Computed values

We ran r²SCAN+rVV10 shifted to the HSE06 gap on BaHfSe3 (space group C2/c, monoclinic) and found that its calculated offset of the absorption onset above the band gap is 0.03 eV and its energy at which direct absorption first reaches 10 per micrometre is 1.42 eV.
When AlSbI6 (space group C2/m, monoclinic) is calculated with r²SCAN+rVV10 shifted to the HSE06 gap, the calculated offset of the absorption onset above the band gap is 0.06 eV, the energy at which direct absorption first reaches 10 per micrometre is 3.00 eV, the direct contribution to the absorption coefficient at 589 nm is 0.00 per μm and the theoretical maximum power conversion efficiency of a 0.5 μm thick solar cell from direct absorption is 8.0 %.
We ran r²SCAN+rVV10 shifted to the HSE06 gap on Ba4Bi2O (space group I4/mmm, tetragonal) and found that its calculated offset of the absorption onset above the band gap is 0.02 eV, its energy at which direct absorption first reaches 10 per micrometre is 1.91 eV, its direct contribution to the absorption coefficient at 589 nm is 15 per μm and its theoretical maximum power conversion efficiency of a 0.5 μm thick solar cell from direct absorption is 30.7 %.
When Na2BiScS4 (space group P2/m, monoclinic) is calculated with r²SCAN shifted to the HSE06 gap + spin-orbit coupling, the calculated offset of the absorption onset above the band gap is 0.08 eV, the energy at which direct absorption first reaches 10 per micrometre is 2.99 eV, the direct contribution to the absorption coefficient at 589 nm is 0.00 per μm and the theoretical maximum power conversion efficiency of a 0.5 μm thick solar cell from direct absorption is 9.6 %.